Calculated properties

We ran HSE06 on r2SCAN geometries on an O atom (neighbours Ga at 1.84 Å (which has 3 O), Zn at 1.97 Å (4 O), In at 2.15 Å (4 O); 2.6 Å from the defect) at an O vacancy holding one H (charge 0; as H on metal; the missing O was bonded to 1 Ga and 2 Zn; nearest metals Ga at 1.7 Å, Zn at 2.1 Å, In at 2.6 Å, Zn at 3.0 Å and Zn at 3.4 Å) in amorphous-phase InGaZnO4 (remark: not checked against measurements; a learned potential made the glass; this form is never the stable one in HSE06) and found that its ¹⁷O isotropic hyperfine coupling constant is -78.0 MHz, its smallest-magnitude principal value of the ¹⁷O hyperfine tensor is -60.0 MHz, its intermediate-magnitude ¹⁷O A-tensor principal component is -60.0 MHz and its ¹⁷O hyperfine coupling Azz (largest-magnitude principal value) is -114 MHz.